transition-state theory on rev-vdW-DF2//r2SCAN+rVV10 (no better than guessing on published processes) predicts that the initial uptake of RuO4 after the inhibitor 1,3-dimethylimidazol-2-ylidene (100 Pa; a full layer wherever it stays) on bare TiN(100) against amorphous SiO2 terminated by 4.1 OH per nm² (p_precursor = 10 Pa) (remark: this method missed its lab check on sticking probabilities; first steps on ideal surfaces, not a film's selectivity; one patch of a glass that a learned potential made; the limits are for a further step that takes 1 s or no time; the slab has a lower form; this approach missed its lab check on selectivity; uptake on SiO2 may be too high; uptake on TiN(100) is rough) has a lower bound on log₁₀(r_TiN(100)/r_SiO2) at 350 °C of 9.6 and an upper limit of log10 of the uptake rate on TiN(100) over that on SiO2 at 350 °C of 21.9.